First-principles data

PBEsol on HSE06 geometries run on SiO2 on the polar faces of 4H-SiC, Si dangling bond (backed by three C) with N in place of the Si (charge 0; 1.1 Å into the 4H-SiC from the interface at the Si face (0001) of 4H-SiC; nearest its centre are N at 0.0 Å, C at 1.6 Å and C at 1.6 Å) in a stack (remark: atoms' shifts narrowly missed their lab check; one small model of the interface) finished: initial-state C 1s binding-energy shift caused by the defect (one atom 1.6 Å from the defect's centre, the 3rd highest in value of 3 sorts there) = 1.28 eV, initial-state C 1s binding-energy shift caused by the defect (one atom 1.6 Å from the defect's centre, the 2nd highest in value of 3 sorts there) = 1.40 eV, initial-state C 1s binding-energy shift caused by the defect (one atom 1.6 Å from the defect's centre, the highest in value of 3 sorts there) = 1.52 eV, initial-state Si 2p binding-energy shift caused by the defect (one atom 2.8 Å from the defect's centre, the lower in value of 2 sorts there) = -0.16 eV, initial-state Si 2p binding-energy shift caused by the defect (mean over 2 atoms 2.8 Å from the defect's centre, the higher in value of 2 sorts there) = -0.07 eV, initial-state Si 2p binding-energy shift caused by the defect (one atom 2.9 Å from the defect's centre) = 0.01 eV